According to PBEsol on HSE06 geometries, a C-on-O substitution (CO) in ZnO (charge +1, spin 3/2, about C3v symmetry, nucleus: Zn with 3 O at 1.93 Å and 1 C at 2.17 Å, 2.17 Å from the atom with the most spin) (remark: this charge is never the stable one) has a quadrupole coupling eQVzz/h of ⁶⁷Zn of 33.4 MHz and a net spin on the atom (in its Voronoi cell) of 0.119 electrons.

At the r2SCAN on HSE06 geometries level, a pair made of a substitutional In atom and a substitutional Zn atom (InSi–ZnSi) in Si (charge 0, spin 1/2, about Cs symmetry, nucleus: Zn with 3 Si at 2.32 to 2.38 Å and 1 In at 2.89 Å, part of the defect, 2.38 Å from the atom with the most spin) (remark: the cell is far too small for this state) shows a quadrupole coupling eQVzz/h of ⁶⁷Zn of 59.6 MHz and a net spin on the atom (in its Voronoi cell) of 0.064 electrons.